DFT results

formula & symmetry & system & theory & remark & result \\
\hline
C20H8N2S4 & P2_1 & at 4.5 GPa & PET-OMAD-S+D3(BJ) (machine-learned potential) & without LO-TO splitting & top zone-centre optical mode 3188 1/cm \\
NbZr2HfS8 & C222 & - & DFT-LDA & - & density of states within about 0.4 eV of the Fermi energy 0.373 states/eV per atom \\
VLiTe2 & P6_3/mmc & - & PET-MAD-S 1.6 (machine-learned potential) & without LO-TO splitting & top zone-centre optical mode 305 1/cm \\
CdTl2SiS4 & I-42m & - & r²SCAN & - & directionally averaged hole effective mass (harmonic mean) 0.811 m_e; Hill shear modulus 12.15 GPa; E_VRH 32.51 GPa; elastic stiffness constant C11 52.09 GPa; elastic stiffness constant C12 19.37 GPa \\
Pb2SSe & R3m & - & rVV10 & - & D_calc 7.378 g/cc; mean NN distance 2.947 Å; unit-cell edge length a 4.233 Å; lattice constant c 22.87 Å; average of the 3 shortest interatomic distances from the Pb site 2.947 Å \\
Al7Cu2Ni5 & Cmmm & - & PET-OMat-S (machine-learned potential) & - & compression modulus 146 GPa \\
MgZn4SSe4 & I-4m2 & on the lattice of CdZn4SSe4 & r²SCAN & - & directionally averaged hole effective mass (harmonic mean) 0.362 m_e \\
Cu4U2As5 & I4/mmm & - & PBEsol+D3(BJ) & - & mean atomic volume 16.1 Å3/atom \\
B2PAs & P3m1 & -1.2% biaxial strain in the (0001) plane & HSE06@PBE & - & calculated band gap E_g 1.50 eV \\
PbCuDy & P6_3mc & - & r²SCAN & - & formation energy from the elements -0.50 eV per atom \\
TiNb5Ga2C2 & Amm2 & - & GGA-PBEsol & without LO-TO splitting & top zone-centre optical mode 660 1/cm \\
WHfCSi & R3m & - & r²SCAN & - & density of states within about 0.2 eV of the Fermi energy 0.249 states/eV per atom; average band velocity magnitude at E_F 3.683 10⁵ m/s \\
PdW & P4/nmm & - & GGA-PBEsol & - & formation energy from the elements 0.11 eV per atom \\
AlRuLa2O6 & R-3 & - & MACE-MPA-0 (machine-learned potential) & - & elastic stiffness constant C44 56.24 GPa; Hill-averaged Poisson ratio 0.361; v_L (polycrystal) 5.949 km s⁻¹; polycrystalline transverse sound velocity 2.777 km s⁻¹; Debye temperature (elastic) 406.9 K \\
Cu3Au & Pmm2 & - & GGA-PBEsol & - & D_calc 12.41 g/cc; mean NN distance 2.565 Å; unit-cell edge length a 2.724 Å; b lattice parameter 4.256 Å; lattice constant c 4.473 Å; average of the 12 shortest interatomic distances from the Cu site 2.635 Å \\
C14H12N2Se4 & P-1 & - & HSEsol & - & calculated band gap E_g 0.00 eV \\